With r²SCAN on HSE06 geometries, we obtain for a Zn-on-Y substitution (Zn_Y) in cubic Y₂O₃ (space group Ia3̄) (charge +2, spin 3/2, on the Y site with 6 O at a mean 2.28 Å, about C3 symmetry, nucleus: Y with 6 O at 2.22 to 2.33 Å, 2.3 Å from the atom with the most spin, mean of 3 alike) (remark: a lower, rearranged state exists; the ground state is unsure; the isotropic part lacks core polarization) an isotropic hyperfine constant a of yttrium-89 of 2.24 MHz and an axial component b of the ⁸⁹Y hyperfine tensor (where A∥ = a + 2b) of -0.22 MHz.